* LaBiO4 (lanthanum bismuth oxide), (001) surface slab, slab thickness of about 10 Å, surface indexed in the ordered cell: r²SCAN calculated smallest direct gap 1.176 eV
* Mn2Fe2PdNi (Amm2): PBEsol (remark: doubtful) lattice constant a 3.581 Å, lattice constant b 3.570 Å, lattice constant c 10.74 Å, density 9.352 g/cm³, mean distance to the nearest neighbour 2.450 Å, mean distance from Pd to its 12 nearest neighbours 2.560 Å
* TaW6Mo intermetallic (P4/mmm), Hf replacing Ta, 1 out of 4: HSE06 (remark: doubtful: it includes the strain energy of another functional's geometry) substitution energy 0.66 eV
* Mg2Pd intermetallic (I4/mcm), (100) slab, slab thickness = 9.5 Å: r²SCAN mean distance to the nearest neighbour 2.661 Å, distance between the film's outermost nuclei 8.250 Å, shortest distance between two atoms 2.640 Å
* Ca4HfNb3N8 (calcium hafnium niobium nitride) (R-3m): PET-OMat-S (machine-learned potential) shear modulus (Hill average) 130.9 GPa, Young's modulus (Hill average) 316.0 GPa, elastic constant C11 368.0 GPa, elastic constant C12 90.63 GPa, elastic constant C13 91.79 GPa, elastic constant C33 335.6 GPa
* Mg6La2Ge3 (magnesium lanthanum germanide) (P-62m): LDA+SOC density of states within about 0.4 eV of the Fermi level 0.241 states/eV per atom
* TiAl2 (I41/amd): LDA density of states within about 0.4 eV of the Fermi level 0.465 states/eV per atom
* Cs2MnBr6 (Fm-3m), (110) surface, 11.2 Å film: HISS calculated band gap 1.43 eV
* Sr4Mg3Al intermetallic (P4/mmm): SevenNet-0 (machine-learned potential) formation energy -0.03 eV per atom
* ZrNb3CN3 (11-20) (P3m1), slab thickness = 7.6 Å: HSE06 (remark: doubtful: it includes the strain energy of another functional's geometry) surface energy 2.83 J/m²
* In5AlSb6 (P-4m2), Bi substituting for Sb (site 2 of 3), 1 in 24: HSE06 calculated widest gap near the Fermi level 0.483 eV, calculated gap between filled and empty levels 0.483 eV
* MgCd4SeTe4 (Cm): HSE06 calculated band gap 1.70 eV
* Ti2SbTe2 (R-3m), neutral Sb interstitial, 35-atom cell: r²SCAN+D3(BJ) density of states within about 0.4 eV of the Fermi level 0.700 states/eV per atom
* IrCoGe2 (iridium cobalt germanide) (Fm-3m), (110) slab, slab thickness = 4.2 Å: PBEsol surface energy 0.97 J/m²
* Co3PdNi intermetallic (Cmcm), (010) slab, slab thickness = 11.2 Å: MACE-MPA-0 (machine-learned potential) surface energy 1.69 J/m²
* MgHgZnS3 (magnesium mercury zinc sulfide) (Imm2), (010) slab, slab thickness = 8.0 Å: PET-OMat-S (machine-learned potential) surface energy 0.35 J/m²
* Ti3CrAl2C2 (titanium chromium aluminum carbide) (P3m1), neutral vacant Ti site (site 1 of 3), 32-atom simulation cell: HSE06 (remark: doubtful) net spin moment of the cell 5.926 μB
* Ni4ZnO5 (nickel zinc oxide) (Immm), (001) slab, slab thickness = 14.6 Å: PBEsol+DMFT (remark: not the ground state) largest lasting moment of a d shell in the paramagnet 1.908 μB, largest instantaneous moment of a d shell 1.933 μB
* Ca3Ni8In intermetallic (R3m), neutral vacant Ni site (site 3 of 4), 36-atom simulation cell: rMS-RPBEl density of states within about 0.4 eV of the Fermi level 0.840 states/eV per atom
* SrSnS2 (strontium tin sulfide) (P2_1/m): r²SCAN volume 26.8 Å³ per atom
* GaAl2BAs4 (Pmm2): r²SCAN calculated widest gap near the Fermi level 0.963 eV, calculated gap between filled and empty levels 0.963 eV
* MoCuAl4 intermetallic (I4/mmm), neutral vacant Cu site, 24-atom simulation cell: LDA density of states within about 0.4 eV of the Fermi level 0.176 states/eV per atom
* ordered Cd0.5Zn0.5S (I-4m2), Al replacing Zn, 1 out of 8: r²SCAN+rVV10 substitution energy 0.74 eV
* HgGaSbTe (R3m): PET-OMAD-S (machine-learned potential) (remark: without LO-TO splitting) highest zone-center phonon 204 cm⁻¹
* Sn4S3SeTe4 (P3m1), neutral Sn vacancy (site 1 of 4), 36-atom cell: HSE06+D3(BJ) density of states within about 0.4 eV of the Fermi level 0.170 states/eV per atom
* BaMg5Ga2 intermetallic (Immm), (010) slab, slab thickness = 12.2 Å: HSE06 (remark: doubtful) density of states within about 0.2 eV of the Fermi level 0.392 states/eV per atom
* Rb4CdZnSn2 intermetallic (C2/m), Cu replacing Zn, 1 out of 4: r²SCAN+D3(BJ)-ATM (remark: doubtful: it includes the strain energy of another functional's geometry) substitution energy 0.98 eV
* La2Pt4AlSi3 (lanthanum platinum aluminum silicide) (C222), neutral interstitial Si, 30-atom supercell, elemental reference states: GAM (remark: doubtful: it includes the strain energy of another functional's geometry) formation energy 1.78 eV
* Cs2NaCrF6 (Fm-3m), (110) surface, 6.1 Å film: LDA+U ionization energy 5.52 eV
* SrAuBi2 (P4/nmm), (100) surface, 7.1 Å film: r²SCAN density of states within about 0.2 eV of the Fermi level 0.706 states/eV per atom
* Rh3Ga2Al2 intermetallic (R-3m), (0001) slab, slab thickness = 13.5 Å: r²SCAN+SOC surface energy 1.27 J/m²
* MgZnSi2O6 (C2/c), (001) surface, 5.0 Å film: r²SCAN+D3(BJ) surface energy 1.47 J/m²